DFT results

| Crystal | Symmetry | System | Functional | Remark | Mean electron mass [m_e] | measured |
|---|---|---|---|---|---|---|
| C5H8F4N2O | C2/c, #15 | - | HSE06+D3(BJ) | doubtful | 2.32 | - |
| 4H-ZnS | P63mc, #186 | +3.6% shear strain between [0001] and [1-100] | GLLB-SC | - | 0.20 | unstrained ZnS (phase not stated): electron mass = 0.28 m_e (at Γ) |
| AgBiF4 | Pmn21, #31 | - | DFT-PBEsol | - | 0.61 | - |
| C3H5ClN2Se | P21/c, #14 | - | rVV10 | - | 2.73 | - |
| cubic double perovskite Ba2YNbO6 | - | -0.5% uniaxial strain along [111] | DFT (LDA) | doubtful | 0.64 | - |
| Y2OS2 | P4/nmm, #129 | - | HISS | - | 0.38 | - |
| Cu2InAlO4 | P2/m, #10 | +0.5% biaxial strain in the (100) plane | DFT-PBEsol | - | 0.56 | - |
| C4H12Cl2CoN20 | P4nc, #104 | - | DFT-PBEsol | doubtful | 1.54 | - |